formula  symmetry  experiment  method  remark  result
ordered Cd0.5Zn0.5S  P-4m2  -  PBEsol on HSE06 bands with spin–orbit coupling  doubtful  hole mobility at 300 K (in the basal plane) 46.16 cm²/(V s); hole mobility at 300 K (along c) 41.83 cm²/(V s); hole mobility at 300 K (in the strained plane, on average) 46.16 cm²/(V s); hole mobility at 300 K (normal to the strained plane) 41.83 cm²/(V s)
ordered In0.5Al0.5N  R-3m  -  PBEsol on HSE06 bands with spin–orbit coupling  -  hole mobility at 300 K (in the basal plane) 52.16 cm²/(V s); hole mobility at 300 K (along c) 118.9 cm²/(V s); hole mobility at 300 K (in the strained plane, on average) 52.16 cm²/(V s); hole mobility at 300 K (normal to the strained plane) 118.9 cm²/(V s)
Zn2SeTe  P-4m2  -  PBEsol on HSE06 bands with spin–orbit coupling  -  hole mobility at 300 K (in the basal plane) 183.0 cm²/(V s); hole mobility at 300 K (along c) 108.5 cm²/(V s); hole mobility at 300 K (in the strained plane, on average) 183.0 cm²/(V s); hole mobility at 300 K (normal to the strained plane) 108.5 cm²/(V s)
magnesium germanium nitride (MgGeN2)  R-3m  -  PBEsol on HSE06 bands with spin–orbit coupling  -  hole mobility at 300 K (in the basal plane) 98.14 cm²/(V s); hole mobility at 300 K (along c) 18.48 cm²/(V s); hole mobility at 300 K (along the stress) 18.48 cm²/(V s); hole mobility at 300 K (across the stress, on average) 98.14 cm²/(V s)
B2NP  P3m1  -  PBEsol on HSE06 bands with spin–orbit coupling  doubtful  hole mobility at 300 K (in the basal plane) 528.4 cm²/(V s); hole mobility at 300 K (along the stress) 528.4 cm²/(V s); hole mobility at 300 K (across the stress, on average) 410.6 cm²/(V s)
ordered Sc0.5In0.5N  P-4m2  -  PBEsol on HSE06 bands with spin–orbit coupling  -  hole mobility at 300 K (in the basal plane) 40.63 cm²/(V s); hole mobility at 300 K (along c) 50.05 cm²/(V s); hole mobility at 300 K (in the strained plane, on average) 40.63 cm²/(V s); hole mobility at 300 K (normal to the strained plane) 50.05 cm²/(V s)
wurtzite zinc sulfide  -  ZnS (phase not stated): hole mobility = 10 cm²/(V s) (single crystal, 300 K); ZnS (β, zincblende, F-43m): hole mobility = 10 cm²/(V s)  PBEsol on HSE06 bands with spin–orbit coupling  -  hole mobility at 300 K (in the basal plane) 45.74 cm²/(V s); hole mobility at 300 K (along c) 30.72 cm²/(V s); hole mobility at 300 K (in the strained plane, on average) 38.23 cm²/(V s); hole mobility at 300 K (normal to the strained plane) 45.74 cm²/(V s)
Zn2SSe  P-4m2  -  PBEsol on HSE06 bands with spin–orbit coupling  -  hole mobility at 300 K (in the basal plane) 78.55 cm²/(V s); hole mobility at 300 K (along c) 56.09 cm²/(V s); hole mobility at 300 K (in the strained plane, on average) 78.55 cm²/(V s); hole mobility at 300 K (normal to the strained plane) 56.09 cm²/(V s)